SOGGA run on B2 TiRu (Pm-3m, no. 221), Gd dopant on a Ti site (GdTi), substitution level 1/16 finished: density of states within about 0.4 eV of the Fermi level = 0.308 states/eV per atom, spin polarisation near the Fermi level = -2.60 %, net spin moment of the cell = 7.043 μB, largest spin moment on one atom = 6.774 μB